When orthorhombic B2BaSe6 (space group Cmce) is calculated with DFT-r2SCAN, the Ba 5p PDOS per atom integrated over occupied states is 6.0, the occupied Ba 5p band centre relative to the VBM is -13.11 eV, the B 2p PDOS per atom integrated over occupied states is 2.3, the Se 4p PDOS per atom integrated over occupied states is 4.3 and the occupied Se 4p band centre relative to the VBM is -2.77 eV.